Simulation summary

1. AlNbO4 in F-43m, #216: OFR2 m_e* 2.35 mₑ
2. N2VW in P-62m, #189: r²SCAN bulk elastic modulus 382 GPa
3. Ag2Ge2LaSr in P-3m1, #164: r²SCAN lattice parameter along the a axis 4.491 Å, length of lattice vector c 8.587 Å, crystal density 6.503 g cm⁻³, average nearest-neighbor distance ⟨d_NN⟩ 2.838 Å
4. GaLi5O4 in P2/m, #10: evGW0@r²SCAN theoretical direct gap E_g,dir 6.912 eV
5. Rh3Sb in Pm-3m, #221: rVV10 lowest Γ-point phonon frequency excluding acoustic modes (imaginary reported as negative) 110.5 cm-1
6. ZrMo2Si6 in C222: PET-MAD-S 1.6 (machine-learned potential) bulk elastic modulus 171 GPa
7. CuSnY2 in P4/mmm, #123: HSE DOS within ~0.2 eV of E_F 0.706 states/eV per atom, mean Fermi velocity ⟨v_F⟩ 3.457 10⁵ m/s, polycrystalline shear modulus in the Voigt-Reuss-Hill approximation 34.27 GPa, isotropic Young's modulus in the Voigt–Reuss–Hill (VRH) scheme 87.69 GPa, C11 109.5 GPa, C12 33.21 GPa
8. AgAu5Zn2 in I4/mmm, #139: PET-MAD-S 1.6 (machine-learned potential) ΔH_f -0.13 eV per atom
9. Ge2LuO7Sc in C2, #5, on the lattice of LaScGe2O7: HSE (remark: without LO-TO splitting) maximum zone-center phonon frequency (no LO-TO splitting) 908 cm-1
10. BiO4Ta in I41/a, #88: r²SCAN ΔH_f -2.36 eV per atom
11. Au2Bi2O2SSe in P4mm, #99: r²SCAN directionally averaged hole effective mass (harmonic mean) 0.351 mₑ
12. BiCs3Nb2O9 in P-3m1, #164: HSE ΔH_f -1.80 eV per atom